compound, space group, case, method, remark, result
ordered TaTe4I0.5Cl0.5, No. 1, -, PET-OMAD-S+D3(BJ) (machine-learned potential), -, V/N 27 Å^3/atom
Au2In6Sn, P-3m1, "(10-10) surface, 16.1 Å film", SevenNet-0 (machine-learned potential), -, γ_surf 0.4 J/m^2
gallium orthoniobate, No. 30, "(010) surface, d_slab = 4.7 Å", GGA-PBEsol, -, conduction band minimum below the vacuum level 5.3 eV
TiTaSi4, No. 22, "neutral Ti_Si defect (10-fold site), cell size N_atoms = 36", GGA-PBEsol, -, density of states within about 0.4 eV of the Fermi energy 0.326 states/eV per atom
PdV2S2Se4, No. 12, "freestanding sheet, 2-layer-thick film", r²SCAN+rVV10, -, E_vac − E_F 5.5 eV
Mg7In, No. 225, -, HSEsol, doubtful, density of states within about 0.4 eV of the Fermi energy 0.353 states/eV per atom
Mn2Ni4Zn3, No. 12, "(100) surface, d_slab = 11.2 Å", r2SCAN meta-GGA, doubtful: it includes the strain energy of another functional's geometry, γ_surf 1.8 J/m^2
Fe5Pt6Ni, No. 65, -, optB88-vdW, -, density of states within about 0.4 eV of the Fermi energy 0.854 states/eV per atom; degree of spin polarisation around E_F -49.59 %; maximum spin magnetic moment on a single atom 3.054 μ_B